NaLiNb2O6 [R3], neutral O vacancy (4-fold site), 40-atom cell, from the pure elements by DFT (PBEsol) → E_f 5.90 eV
Ta2Nb4C3 [Cm], neutral Nb vacancy (site 4 of 4), 27-atom cell, chemical potentials of the pure elements by DFT (LDA) → E_f 5.14 eV
fcc Ag, neutral C in an interstitial position, 27-atom cell, chemical potentials of the pure elements by DFT (r2SCAN) (remark: doubtful) → E_f 4.07 eV
Hf2Zr2N3 [R3m], neutral Zr vacancy (site 2 of 2), 28-atom cell, chemical potentials of the pure elements by DFT (PBEsol) → E_f 4.02 eV
MgCdZnO3 [P21/m], neutral O self-interstitial, 24-atom cell, chemical potentials of the pure elements by SevenNet-l3i5+D3(BJ) (machine-learned potential) → E_f 1.71 eV
ordered Ba0.5Sr0.5TiO3 [R3m], neutral Sr vacancy, 40-atom cell, chemical potentials of the pure elements by revPBE (remark: doubtful: it includes the strain energy of another functional's geometry) → E_f 8.31 eV
ordered Sb2Se1.5Te1.5 [P-1], neutral Sb vacancy (next to 2 Se and 4 Te), 30-atom cell, chemical potentials of the pure elements by r2SCAN+D3(BJ) (remark: doubtful) → E_f 1.45 eV
Nb2AlC MAX phase [P63/mmc], neutral C vacancy, 32-atom cell, chemical potentials of the pure elements by DFT (PBEsol) (remark: doubtful: it includes the strain energy of another functional's geometry) → E_f 2.51 eV
ordered Sn0.5Si0.5C [P3m1], neutral Sn vacancy (site 3 of 3), 36-atom cell, chemical potentials of the pure elements by SevenNet-0 (machine-learned potential) → E_f 5.12 eV
CuGaS2 [Pmn21], neutral Cu vacancy, 32-atom cell, from the pure elements by PET-OMAD-S (machine-learned potential) → E_f 0.56 eV
ordered Sc0.5In0.5N [P3m1], neutral O in an interstitial position, 36-atom cell, chemical potentials of the pure elements by DFT (r2SCAN) → E_f 0.49 eV
ordered Sn0.5Ge0.25Si0.25O2 [I-4], neutral Si antisite on the Sn site (4-fold site), 24-atom cell, chemical potentials of the pure elements by DFT (PBEsol) → E_f -1.04 eV
marcasite-type RuP2, neutral Ru vacancy, P-rich environment, 24 atoms per supercell by DFT (LDA) (remark: doubtful: it includes the strain energy of another functional's geometry) → E_f 2.55 eV
ordered Si0.5Ge0.25Sn0.25 [P3m1], neutral Si vacancy (next to 1 Ge and 3 Sn), 36-atom cell, chemical potentials of the pure elements by DFT (PBE) → E_f 1.08 eV
stishovite (SiO2) [P42/mnm], neutral F interstitial, 24-atom cell, Si-rich by SevenNet-l3i5 (machine-learned potential) → E_f 4.29 eV
ordered LiFeP0.5As0.5 [P4mm], neutral Fe antisite on the As site, 24-atom cell, chemical potentials of the pure elements by DFT (PBE) (remark: doubtful: it includes the strain energy of another functional's geometry) → E_f 3.27 eV
BaTe2 [I4/mcm], neutral Ba vacancy, 24-atom cell, Ba-rich by PBE+D3(BJ) (remark: doubtful: it includes the strain energy of another functional's geometry) → E_f 4.82 eV
TaMoSe2Te2 [P3m1], neutral Se vacancy (next to 3 Mo), 24-atom cell, from the pure elements by r2SCAN+rVV10 → E_f 3.56 eV
Ta3Ni2Si [Fd-3m], neutral Ta vacancy, 24-atom cell, chemical potentials of the pure elements by DFT (PBEsol) → E_f 2.68 eV
Cd6SSe5 [Cm], neutral Se vacancy (site 5 of 5), 24-atom cell, chemical potentials of the pure elements by MACE-MPA-0 (machine-learned potential) → E_f 2.64 eV
Li4Na2HgPb [P4/mmm], neutral Hg vacancy, 32-atom cell, chemical potentials of the pure elements by PET-OMat-S (machine-learned potential) → E_f 1.39 eV
SbTaS2Se2 [P-6m2], neutral Sb antisite on the Se site, 24-atom cell, chemical potentials of the pure elements by rev-vdW-DF2 (remark: doubtful: it includes the strain energy of another functional's geometry) → E_f 1.31 eV
Ti4CN3 [R-3m], neutral Ti vacancy (next to 3 C and 3 N), 32-atom cell, from the pure elements by optB88-vdW (remark: doubtful: it includes the strain energy of another functional's geometry) → E_f 5.54 eV
GaAl3N4 [R-3m], neutral O interstitial, 32-atom cell, from the pure elements by DFT (LDA) → E_f 1.42 eV
Pb3Sn2S3Se2 [Cm], neutral Pb vacancy (site 2 of 3), 30-atom cell, chemical potentials of the pure elements by DFT (LDA) (remark: doubtful: it includes the strain energy of another functional's geometry) → E_f 2.10 eV
LaYH6O6 [P-6], neutral O self-interstitial, 28-atom cell, chemical potentials of the pure elements by SevenNet-l3i5 (machine-learned potential) → E_f 0.61 eV
AgCuIn4 [I422], neutral In-on-Cu antisite, 24-atom cell, from the pure elements by optB88-vdW (remark: doubtful: it includes the strain energy of another functional's geometry) → E_f 0.93 eV
ScAuGe [P63mc], neutral Ge vacancy, 36-atom cell, chemical potentials of the pure elements by PET-OMAD-S (machine-learned potential) → E_f 2.17 eV
ordered Mg0.125Zn0.875O [Pm], neutral O vacancy (site 3 of 8), 32-atom cell, chemical potentials of the pure elements by DFT (r2SCAN) (remark: doubtful: it includes the strain energy of another functional's geometry) → E_f 4.52 eV
MoSi4C5 [P3m1], neutral Si self-interstitial, 40-atom cell, chemical potentials of the pure elements by PET-OMat-S (machine-learned potential) → E_f 1.75 eV
ordered Ge0.5Si0.5O2 [P21], neutral Ge antisite on the Si site, 24-atom cell, chemical potentials of the pure elements by PBE+D3(BJ) (remark: doubtful: it includes the strain energy of another functional's geometry) → E_f 3.80 eV
ZrNbN2 [P-6m2], neutral B in an interstitial position, 36-atom cell, chemical potentials of the pure elements by DFT (PBE) → E_f 3.51 eV